We ran r2SCAN meta-GGA on V2CrMn in F-43m and found that its mean Bader basin volume (V) is 11.8 Å³, its mean Bader basin volume (Cr) is 13.4 Å³ and its mean Bader basin volume (Mn) is 14.7 Å³.

We ran r2SCAN+rVV10 on Sr7Sb3N2 in I4/mmm and found that its mean Bader basin volume (Sr) is 20.4 Å³, its mean Bader basin volume (Sb) is 57.2 Å³ and its mean Bader basin volume (N) is 19.9 Å³.

When Au3VTe4 in P-43m is calculated with r2SCAN+rVV10, the mean Bader basin volume (Au) is 27.0 Å³, the mean Bader basin volume (V) is 12.1 Å³ and the mean Bader basin volume (Te) is 35.6 Å³.

When V7As4 in C2/m is calculated with r2SCAN meta-GGA, the mean Bader basin volume (V) is 11.3 Å³ and the mean Bader basin volume (As) is 19.7 Å³.